Within DFT (r2SCAN), CaLa₂Ir₂ (space group P4/mbm) is found to have a La 5d orbital occupancy per atom of 2.3, an occupied La 5d band centre relative to EF of -2.36 eV, a La 4f orbital occupancy per atom of 0.2, an occupied La 4f band centre relative to EF of -1.67 eV, an Ir 5d orbital occupancy per atom of 8.2 and an occupied Ir 5d band centre relative to EF of -2.01 eV.
SrRhZnSi2 (space group I-4m2) was studied in DFT (r2SCAN), where its Rh 4d orbital occupancy per atom equals 8.6, its occupied Rh 4d band centre relative to EF equals -2.63 eV, its Zn 3d orbital occupancy per atom equals 9.9, its occupied Zn 3d band centre relative to EF equals -7.72 eV, its Si 3p orbital occupancy per atom equals 3.4 and its occupied Si 3p band centre relative to EF equals -3.12 eV.
Within DFT (r2SCAN), K₃Sb₂(NO₃)₂F₇ (space group C2/m) is found to have a K 3p orbital occupancy per atom of 6.0, a barycentre of the filled part of the K 3p band referenced to the valence band edge Ev of -11.09 eV, a Sb 5s orbital occupancy per atom of 1.6, a barycentre of the filled part of the Sb 5s band referenced to the valence band edge Ev of -5.56 eV, a Sb 5p orbital occupancy per atom of 1.2 and a barycentre of the filled part of the Sb 5p band referenced to the valence band edge Ev of -3.90 eV.
Within DFT (r2SCAN), TiTaFeIr (space group F-43m) is found to have a Ti 3d orbital occupancy per atom of 2.8, an occupied Ti 3d band centre relative to EF of -2.66 eV, a Ta 5d orbital occupancy per atom of 4.0, an occupied Ta 5d band centre relative to EF of -3.32 eV, a Fe 3d orbital occupancy per atom of 6.9 and an occupied Fe 3d band centre relative to EF of -2.21 eV.
Hf₂Ni₂Pd (space group P4/mbm) was studied in DFT (r2SCAN), where its Hf 5d orbital occupancy per atom equals 3.1, its occupied Hf 5d band centre relative to EF equals -2.64 eV, its Ni 3d orbital occupancy per atom equals 8.8, its occupied Ni 3d band centre relative to EF equals -2.35 eV, its Pd 4d orbital occupancy per atom equals 9.2 and its occupied Pd 4d band centre relative to EF equals -3.30 eV.
Within DFT (r2SCAN), potassium pentafluorotellurate (space group Pbcm) is found to have a K 3p orbital occupancy per atom of 6.0, a barycentre of the filled part of the K 3p band referenced to the valence band edge Ev of -10.04 eV, a Te 5s orbital occupancy per atom of 1.5, a barycentre of the filled part of the Te 5s band referenced to the valence band edge Ev of -7.38 eV, a Te 5p orbital occupancy per atom of 1.5 and a barycentre of the filled part of the Te 5p band referenced to the valence band edge Ev of -4.25 eV.
Within DFT (r2SCAN), Ac2OsO6 (space group P21/c) is found to have an O 2p orbital occupancy per atom of 4.7 and a barycentre of the filled part of the O 2p band referenced to the valence band edge Ev of -3.32 eV.
Within DFT (r2SCAN), In2AlCrSe6 (space group C2/c) is found to have a Se 4p orbital occupancy per atom of 4.6 and a barycentre of the filled part of the Se 4p band referenced to the valence band edge Ev of -2.70 eV.
Within r²SCAN+U, Cs₂KCoF₆ (space group Immm) is found to have a Cs 5p orbital occupancy per atom of 6.0, a barycentre of the filled part of the Cs 5p band referenced to the valence band edge Ev of -5.19 eV, a K 3p orbital occupancy per atom of 6.0, a barycentre of the filled part of the K 3p band referenced to the valence band edge Ev of -10.26 eV, a Co 3d orbital occupancy per atom of 6.6 and a barycentre of the filled part of the Co 3d band referenced to the valence band edge Ev of -4.20 eV.
Within DFT (r2SCAN), La₂AuGe₂ (space group C2/m) is found to have a Ge 4s orbital occupancy per atom of 1.4, an occupied Ge 4s band centre relative to EF of -8.61 eV, a Ge 4p orbital occupancy per atom of 2.9 and an occupied Ge 4p band centre relative to EF of -2.56 eV.
La2SiCl2 (space group P-3m1) was studied in r²SCAN+rVV10, where its La 5d orbital occupancy per atom equals 1.7, its barycentre of the filled part of the La 5d band referenced to the valence band edge Ev equals -2.35 eV, its La 4f orbital occupancy per atom equals 0.2, its barycentre of the filled part of the La 4f band referenced to the valence band edge Ev equals -1.50 eV, its Si 3p orbital occupancy per atom equals 3.2 and its barycentre of the filled part of the Si 3p band referenced to the valence band edge Ev equals -0.59 eV.
Within DFT (r2SCAN), Ti2TaV2B6 (space group Cmmm) is found to have a Ti 3d orbital occupancy per atom of 2.9, an occupied Ti 3d band centre relative to EF of -2.32 eV, a Ta 5d orbital occupancy per atom of 3.9, an occupied Ta 5d band centre relative to EF of -4.43 eV, a V 3d orbital occupancy per atom of 3.9 and an occupied V 3d band centre relative to EF of -1.97 eV.
Within r²SCAN+rVV10, AcBr2F (space group R3m) is found to have an Ac 6d orbital occupancy per atom of 1.1, a barycentre of the filled part of the Ac 6d band referenced to the valence band edge Ev of -2.35 eV, an Ac 5f orbital occupancy per atom of 0.4, a barycentre of the filled part of the Ac 5f band referenced to the valence band edge Ev of -2.03 eV, a Br 4p orbital occupancy per atom of 5.3 and a barycentre of the filled part of the Br 4p band referenced to the valence band edge Ev of -1.06 eV.
Within DFT (r2SCAN), Hf4ZnC2 (space group Cmcm) is found to have a Hf 5d orbital occupancy per atom of 3.0, an occupied Hf 5d band centre relative to EF of -2.45 eV, a Zn 3d orbital occupancy per atom of 9.9, an occupied Zn 3d band centre relative to EF of -7.34 eV, a C 2p orbital occupancy per atom of 3.4 and an occupied C 2p band centre relative to EF of -3.21 eV.
Within DFT (r2SCAN), Mg₂HfNi₉ (space group R-3m) is found to have a Hf 5d orbital occupancy per atom of 3.1, an occupied Hf 5d band centre relative to EF of -3.00 eV, a Ni 3d orbital occupancy per atom of 8.9 and an occupied Ni 3d band centre relative to EF of -2.10 eV.
Sr₄LaY₃Te₈ (space group R-3m) was studied in r²SCAN+rVV10, where its La 5d orbital occupancy per atom equals 2.3, its La 4f orbital occupancy per atom equals 0.2, its occupied La 4f band centre relative to EF equals -2.54 eV, its Y 4d orbital occupancy per atom equals 2.1, its Te 5s orbital occupancy per atom equals 1.7 and its occupied Te 5s band centre relative to EF equals -12.45 eV.
Cu₁₄AgGa (space group Amm2) was studied in DFT (r2SCAN), where its Cu 3d orbital occupancy per atom equals 9.8, its occupied Cu 3d band centre relative to EF equals -3.01 eV, its Ag 4d orbital occupancy per atom equals 9.8, its occupied Ag 4d band centre relative to EF equals -5.94 eV, its Ga 4s orbital occupancy per atom equals 1.4 and its occupied Ga 4s band centre relative to EF equals -7.32 eV.
Sc₆CP₂S₃ (space group C2/m) was studied in DFT (r2SCAN), where its S 3p orbital occupancy per atom equals 4.8 and its occupied S 3p band centre relative to EF equals -4.93 eV.
Within r²SCAN+rVV10, Tl₂Ag₂GeTe₄ (space group Fmm2) is found to have a Tl 6s orbital occupancy per atom of 1.9, a barycentre of the filled part of the Tl 6s band referenced to the valence band edge Ev of -5.16 eV, a Tl 6p orbital occupancy per atom of 1.1, an Ag 4d orbital occupancy per atom of 9.9, a barycentre of the filled part of the Ag 4d band referenced to the valence band edge Ev of -4.24 eV and a Ge 4s orbital occupancy per atom of 1.4.
LaRhAl₆ (space group P4/mmm) was studied in DFT (r2SCAN), where its Al 3p orbital occupancy per atom equals 2.1 and its occupied Al 3p band centre relative to EF equals -3.18 eV.
Within DFT (r2SCAN), Y₂Cu₃Zn₄Al (space group P-4m2) is found to have an Al 3p orbital occupancy per atom of 3.1 and an occupied Al 3p band centre relative to EF of -2.90 eV.
C₉H₁₀BrNO (space group Cc) was studied in r²SCAN+rVV10, where its C 2p orbital occupancy per atom equals 2.8, its barycentre of the filled part of the C 2p band referenced to the valence band edge Ev equals -4.73 eV, its H 1s orbital occupancy per atom equals 0.7, its barycentre of the filled part of the H 1s band referenced to the valence band edge Ev equals -5.32 eV, its O 2p orbital occupancy per atom equals 4.8 and its barycentre of the filled part of the O 2p band referenced to the valence band edge Ev equals -2.73 eV.
La₃Ni₇Cu₂ (space group R-3m) was studied in DFT (r2SCAN), where its Cu 3d orbital occupancy per atom equals 9.7 and its occupied Cu 3d band centre relative to EF equals -3.31 eV.
Within DFT (r2SCAN), La₃Pt₂Zn₉ (space group Immm) is found to have a Zn 3d orbital occupancy per atom of 10 and an occupied Zn 3d band centre relative to EF of -7.45 eV.
Cu₂P (space group Fm-3m) was studied in DFT (r2SCAN), where its Cu 3d orbital occupancy per atom equals 9.7, its occupied Cu 3d band centre relative to EF equals -3.37 eV, its P 3p orbital occupancy per atom equals 4.3 and its occupied P 3p band centre relative to EF equals -4.50 eV.
BaPdPtAl (space group R3m) was studied in DFT (r2SCAN), where its Al 3p orbital occupancy per atom equals 2.2 and its occupied Al 3p band centre relative to EF equals -3.15 eV.
ZrNiAl-type HfRuP was studied in DFT (r2SCAN), where its Hf 5d orbital occupancy per atom equals 3.1, its occupied Hf 5d band centre relative to EF equals -3.46 eV, its Ru 4d orbital occupancy per atom equals 7.3, its occupied Ru 4d band centre relative to EF equals -3.01 eV, its P 3p orbital occupancy per atom equals 3.6 and its occupied P 3p band centre relative to EF equals -5.35 eV.
Ba₅Ca₄ (space group I4/mmm) was studied in DFT (r2SCAN), where its Ba 5p orbital occupancy per atom equals 6.0 and its occupied Ba 5p band centre relative to EF equals -14.64 eV.
La₂NiCu₃Ga₄ (space group P-4m2) was studied in DFT (r2SCAN), where its La 5d orbital occupancy per atom equals 2.2, its occupied La 5d band centre relative to EF equals -2.42 eV, its La 4f orbital occupancy per atom equals 0.2, its occupied La 4f band centre relative to EF equals -1.71 eV, its Ni 3d orbital occupancy per atom equals 8.9 and its occupied Ni 3d band centre relative to EF equals -1.70 eV.
AgNiSnS4 (space group Imma) was studied in DFT (r2SCAN), where its Ag 4d orbital occupancy per atom equals 9.7, its occupied Ag 4d band centre relative to EF equals -3.72 eV, its Ni 3d orbital occupancy per atom equals 8.5, its occupied Ni 3d band centre relative to EF equals -2.74 eV, its Sn 5s orbital occupancy per atom equals 1.2 and its occupied Sn 5s band centre relative to EF equals -8.41 eV.
Within DFT (r2SCAN), Hf₂ZrRu₅B₂ (space group P4/mbm) is found to have a Hf 5d orbital occupancy per atom of 2.8, an occupied Hf 5d band centre relative to EF of -2.46 eV, a Zr 4d orbital occupancy per atom of 3.0, an occupied Zr 4d band centre relative to EF of -2.43 eV, a Ru 4d orbital occupancy per atom of 7.3 and an occupied Ru 4d band centre relative to EF of -2.48 eV.
Within DFT (r2SCAN), Hf8C4N (space group R-3m) is found to have a Hf 5d orbital occupancy per atom of 2.8, an occupied Hf 5d band centre relative to EF of -2.80 eV, a C 2p orbital occupancy per atom of 3.3, an occupied C 2p band centre relative to EF of -3.63 eV, a N 2p orbital occupancy per atom of 4.1 and an occupied N 2p band centre relative to EF of -4.85 eV.